{"compound": "clean monoclinic HfO₂(1̄11) surface", "system": "gain peak (mostly the symmetric C-H stretch of CH3 bonded to N; the higher in wavenumber of 2 such) in the infrared difference spectrum (after less before, reacting groups only, field normal to the surface, 20 cm-1 line width) of the step SiMe2(NMe2)2 → SiMe2(NMe2)* + NMe2*, 1.3 nm² cell", "method": "r²SCAN+rVV10", "remark": "not checked against measurements; the product may have lower forms", "integrated absorption intensity A gained per cell, as for one IR line of equal height [km/mol]": 28}
{"compound": "α-cristobalite SiO₂(101) slab bearing 4.9 single silanols (≡Si-OH) per square nanometer of surface", "system": "gain peak (mostly the symmetric C-H stretch of CH3 bonded to C) in the infrared difference spectrum (after less before, reacting groups only, field normal to the surface, 20 cm-1 line width) of the step O-SiMe3* + [AlMe2(OiPr)]2 → O-Al2Me3(OiPr)2* + SiMe4 (earlier: SiMe3(NMe2) binds at O-H and loses NMe2 as HNMe2), 1.6 nm² cell", "method": "r²SCAN+rVV10", "remark": "not checked against measurements; the product may have lower forms", "integrated absorption intensity A gained per cell, as for one IR line of equal height [km/mol]": 16}